Computed values

Task: estimate the PET-OMat-S (machine-learned potential) result for ordered Ge₀.₃₇₅Si₀.₆₂₅ in P-4m2 (+2.4% biaxial strain in the (110) plane).
Answer: energy relative to the unstrained cell 10.48 meV/atom and mean in-plane stress, positive in tension 3.200 GPa

Task: estimate the LDA result for H₆O₂ICl in R3m (-3% biaxial strain in the (0001) plane) (remark: doubtful: it relaxed to a cell whose proportions differ from the given one's by over 8%).
Answer: energy relative to the unstrained cell 2.517 meV/atom and mean in-plane stress, positive in tension -1.038 GPa

Q: What does PBEsol give for Ca₄AsSeSCl in I-4m2 (+1% uniaxial strain along [100], other dimensions held)?
A: The energy relative to the unstrained cell is 0.863 meV/atom and the uniaxial stress, positive in tension is 1.112 GPa.

Task: estimate the r2SCAN result for ordered ZnS₀.₈Te₀.₂ in P3m1 (-1% uniaxial strain along [1-100]).
Answer: energy relative to the unstrained cell 0.596 meV/atom and uniaxial stress, positive in tension -0.895 GPa

Q: What does rVV10 give for W2MoS6 in Cm (+2.4% biaxial strain in the (001) plane)?
A: The energy relative to the unstrained cell is 8.590 meV/atom and the mean in-plane stress, positive in tension is 2.898 GPa.

Q: What does r2SCAN give for GaAl3N4 in P-43m (+1.5% biaxial strain in the (001) plane)?
A: The energy relative to the unstrained cell is 4.064 meV/atom and the mean in-plane stress, positive in tension is 4.089 GPa.

Q: What does MACE-MPA-0 (machine-learned potential) give for A15 W (+1% uniaxial strain along [110])?
A: The energy relative to the unstrained cell is 0.864 meV/atom and the uniaxial stress, positive in tension is 1.725 GPa.

Task: estimate the PBEsol result for ordered In₀.₅Ga₀.₅Sb in P-4m2 (+1.8% shear strain between [110] and [001]).
Answer: energy relative to the unstrained cell 0.897 meV/atom and shear stress 0.517 GPa